Calculated properties

B3LYP-D4/C-PCM gives the aqueous Ge–Si oxidation reaction between H2SO5 and the Ge(SiH3)2(OH)–SiH3 molecular cluster model of SiGe (3 extra explicit H2O, preassociated etchant at 1 mol/L, concerted oxidation) (remark: this method missed its lab check; ωB97M-V's barriers for Ge and SiGe are far above those from measured etch rates) a free energy rise between the two structures that determine the ωB97M-V barrier (25 °C) of 63.1 kJ mol⁻¹.

B3LYP-D4/C-PCM gives aqueous-phase Ge–O bond scission by F⁻ in the Ge(OH)3-OSiH3 model cluster for the oxide of SiGe (1 explicit waters beyond the reactants, c(etchant) = 1 mol/L, associative) (remark: this method missed its lab check; with so few waters the barrier may be far off) a free energy rise between the two structures that determine the ωB97M-V barrier (25 °C) of 55.1 kJ mol⁻¹.

B3LYP-D4/C-PCM gives the aqueous cleavage of the Si-N bond of Si(OH)F2-NHSiH3 (a cluster model of silicon nitride) by HF2⁻ with NH4⁺ (3 further explicit waters, etchant at 1 mol/L, its parts already together, associative path) (remark: this method missed its lab check; ωB97M-V's Si-N barriers are far below those from measured etch rates) a free energy rise between the two structures that determine the ωB97M-V barrier (25 °C) of 32.4 kJ mol⁻¹.

B3LYP-D4/C-PCM gives hydrolysis of the Si-O bond of a Si(C2H5)(CH3)2-OSiH3 model cluster (silylated oxide or low-k film) under acidic attack by H3O⁺ in aqueous solution (3 extra explicit H2O, [etchant] = 1 M, direct route, no adduct) (remark: this method missed its lab check; probably too high, as the hydronium must stay beside the bond) a free energy rise between the two structures that determine the ωB97M-V barrier (25 °C) of 109.5 kJ mol⁻¹.